Computed values

Crystal; Space group; Case; Method; Remark; Result
IrBiS; Pca2₁, orthorhombic; -; PBEsol; -; E_form -0.30 eV per atom
Au₃VSe₄; P4̄3m, cubic; neutral selenium monovacancy, 32-atom cell, from the pure elements; r2SCAN; -; E_f 1.34 eV
Mg₆ZnGa; Fmmm, orthorhombic; substitutional indium impurity at the magnesium site (next to 2 Ga, 8 Mg and 2 Zn), 1 in 24; r2SCAN; -; "a-axis length 6.379 Å; lattice parameter b 8.244 Å; c 12.36 Å; average distance from the impurity site to the 12 nearest atoms 3.085 Å; ΔV_atom/V_atom 0.450 %"
Zr₅NiSb₃; P6₃/mcm, hexagonal; -; optB86b-vdW; -; mean density of states in a window of roughly ±0.4 eV centred on EF 0.684 states/eV per atom
Au6AgIn2; P42/mnm; (100) surface, 13.3 Å film; PET-OMAD-S (machine-learned potential); -; specific surface energy 1.02 J m-2
CaRh₂Si₂(100); I4/mmm, tetragonal; 6.1 Å film; PBEsol; doubtful; mean density of states in a window of roughly ±0.2 eV centred on EF 0.533 states/eV per atom
NbRu₃Al₂; P4/mmm, tetragonal; neutral aluminum monovacancy, 24-atom cell, from the pure elements; HSE06; doubtful: it includes the strain energy of another functional's geometry; E_f 5.32 eV
Ni₅In; Cmmm, orthorhombic; -; LDA; -; "mean density of states in a window of roughly ±0.2 eV centred on EF 1.601 states/eV per atom; spin polarization near the Fermi level -24.35 %; largest on-site spin moment 0.162 μB"
Sc₂Ru₃Al(010); Cmmm, orthorhombic; 19.7 Å film; LDA; -; WF 4.01 eV
ScMo₃Fe₈; P3m1, trigonal; neutral molybdenum monovacancy (next to 12 Fe and 4 Mo), 36-atom cell, from the pure elements; PET-OMat-S (machine-learned potential); -; E_f 2.92 eV
V₃Ni₂; I4/mmm, tetragonal; -; MACE-MPA-0 (machine-learned potential); -; "C44 102.3 GPa; Poisson's ratio νH in the Hill approximation 0.385; polycrystalline longitudinal elastic wave velocity vl 5.542 km/s; transverse sound velocity vt of the polycrystalline aggregate 2.393 km/s; Debye temperature from elastic wave velocities 349.3 K"
La8Ge3Se5; R-3m; -; r2SCAN+SOC; -; mean density of states in a window of roughly ±0.4 eV centred on EF 0.287 states/eV per atom
Ca4PdAg; P4/mcc; Pt substituting for Pd, 1 in 4; r2SCAN+rVV10; -; mean density of states in a window of roughly ±0.4 eV centred on EF 0.625 states/eV per atom
La₃Rh₂NiSn₃(101̄0); P6̄2m, hexagonal; 19.4 Å film; r2SCAN; -; specific surface energy 1.11 J m-2
Ti₃Nb₂C₄(001); C2/m, monoclinic; 6.5 Å film; r2SCAN+SOC; -; mean density of states in a window of roughly ±0.2 eV centred on EF 0.743 states/eV per atom
Pt₄CuAl₃(100); Fmmm, orthorhombic; 7.9 Å film; PBEsol; doubtful; WF 4.92 eV
PdAu₃Sn₆(112̄0); P3m1, trigonal; 6.8 Å film; PET-OMat-S (machine-learned potential); -; specific surface energy 0.48 J m-2
Ba₂GaSnAs(010); P2₁/m, monoclinic; 4.6 Å film; WC; -; E_vac − E_CBM 2.11 eV
Sn3Ge2Si; Pmm2; P substituting for Si (site 1 of 2), 1 in 4; r2SCAN; -; substitution energy 0.16 eV
CrIrAl2; Fm-3m; neutral Cr-on-Ir antisite, 32-atom cell; PBEsol+DMFT; -; "largest local d moment surviving at long times in the paramagnet 3.160 μB; highest instantaneous on-site magnetic moment of the d electrons 3.436 μB"
HfZrTaTeSe5; Cm; -; LDA; doubtful: it includes the strain energy of another functional's geometry; E_form -1.04 eV per atom
pyrite-type zinc diselenide; -; -; PBEsol; -; E_form -0.34 eV per atom
Ra2TeH2; I4/mmm; -; TASK; doubtful; hole conductivity effective mass (directional harmonic mean) 1.685 m_0
MnAu3Cu4; Pmma; Zn substituting for Mn, 1 in 4; PBEsol; -; "mean density of states in a window of roughly ±0.4 eV centred on EF 0.368 states/eV per atom; spin polarization near the Fermi level -19.17 %; net spin magnetisation per cell 11.95 μB; largest on-site spin moment 3.799 μB"